First-principles data

DFT (PBEsol) predicts that Ca2Cu3Si (space group R-3m) has an elastic stiffness c33 of 135.9 GPa, an elastic stiffness c44 of 37.79 GPa, a Drude plasma energy ħω_p averaged over directions of 4.913 eV, an in-plane Drude plasma frequency of 4.389 eV, an intraband plasma energy for polarisation parallel to the c axis of 5.820 eV and a ⟨ρλ⟩ (orientational average) of 13.13 10⁻¹⁶ Ω m².
hybrid DFT (HSE06) gives VGeP (space group P4/nmm) an elastic stiffness c33 of 429.5 GPa, an elastic stiffness c44 of 102.7 GPa, a VRH Poisson's ratio of 0.197, a longitudinal wave velocity of the polycrystalline aggregate of 7.411 km s⁻¹, a vt (polycrystal) of 4.553 km s⁻¹ and a Debye temperature derived from elastic moduli of 622.6 K.
DFT (r2SCAN) predicts that SrPtAgGe2 (space group I-4m2) has an elastic stiffness c33 of 127.2 GPa, an elastic stiffness c44 of 38.77 GPa, a VRH Poisson's ratio of 0.320, a longitudinal wave velocity of the polycrystalline aggregate of 3.881 km s⁻¹, a vt (polycrystal) of 1.998 km s⁻¹ and a Debye temperature derived from elastic moduli of 243.2 K.
DFT (PBEsol) predicts that Ru5Cu (space group P-62m) has an elastic stiffness c33 of 580.0 GPa, an elastic stiffness c44 of 114.0 GPa, a Drude plasma energy ħω_p averaged over directions of 4.357 eV, an in-plane Drude plasma frequency of 4.236 eV, an intraband plasma energy for polarisation parallel to the c axis of 4.589 eV and a ⟨ρλ⟩ (orientational average) of 9.739 10⁻¹⁶ Ω m².
DFT (PBEsol) predicts that CsO3Br (space group R3m) has an elastic stiffness c33 of 25.26 GPa, an elastic stiffness c44 of 10.23 GPa, a VRH Poisson's ratio of 0.255, a longitudinal wave velocity of the polycrystalline aggregate of 2.704 km s⁻¹, a vt (polycrystal) of 1.552 km s⁻¹ and a Debye temperature derived from elastic moduli of 190.3 K.
HSE03+SOC gives NaLu2NbO6 (space group R3) an elastic stiffness c33 of 157.8 GPa, an elastic stiffness c44 of 54.11 GPa, a VRH Poisson's ratio of 0.270, a longitudinal wave velocity of the polycrystalline aggregate of 5.170 km s⁻¹, a vt (polycrystal) of 2.900 km s⁻¹ and a Debye temperature derived from elastic moduli of 406.0 K.
rVV10 predicts that Hf3Se2Te4 (space group P-3m1) has an elastic stiffness c33 of 42.56 GPa, an elastic stiffness c44 of 12.54 GPa and a VRH Poisson's ratio of 0.234.
DFT (PBEsol) gives Pb2LaTaO6 (space group R-3) an elastic stiffness c33 of 138.5 GPa, an elastic stiffness c44 of 48.43 GPa, a VRH Poisson's ratio of 0.327, a longitudinal wave velocity of the polycrystalline aggregate of 4.185 km s⁻¹, a vt (polycrystal) of 2.120 km s⁻¹ and a Debye temperature derived from elastic moduli of 285.0 K.
DFT (PBEsol) gives Ti3IrRh2 (space group P4/mmm) an elastic stiffness c33 of 321.6 GPa, an elastic stiffness c44 of 59.45 GPa, a VRH Poisson's ratio of 0.362, a longitudinal wave velocity of the polycrystalline aggregate of 5.500 km s⁻¹, a vt (polycrystal) of 2.557 km s⁻¹ and a Debye temperature derived from elastic moduli of 351.8 K.
DFT (PBEsol) gives Pt3Ni3Ge2Si (space group P-62m) an elastic stiffness c33 of 250.8 GPa, an elastic stiffness c44 of 87.44 GPa, a VRH Poisson's ratio of 0.371, a longitudinal wave velocity of the polycrystalline aggregate of 4.713 km s⁻¹, a vt (polycrystal) of 2.136 km s⁻¹ and a Debye temperature derived from elastic moduli of 304.4 K.
SOGGA11 gives LiAg2SbS4 (space group I-4) an elastic stiffness c33 of 40.47 GPa, an elastic stiffness c44 of 17.13 GPa, a VRH Poisson's ratio of 0.277, a longitudinal wave velocity of the polycrystalline aggregate of 3.472 km s⁻¹, a vt (polycrystal) of 1.927 km s⁻¹ and a Debye temperature derived from elastic moduli of 216.5 K.
DFT (PBEsol) gives Ti2NAs (space group P63/mmc) an elastic stiffness c33 of 342.9 GPa, an elastic stiffness c44 of 166.7 GPa, a VRH Poisson's ratio of 0.253, a longitudinal wave velocity of the polycrystalline aggregate of 7.547 km s⁻¹, a vt (polycrystal) of 4.338 km s⁻¹ and a Debye temperature derived from elastic moduli of 617.9 K.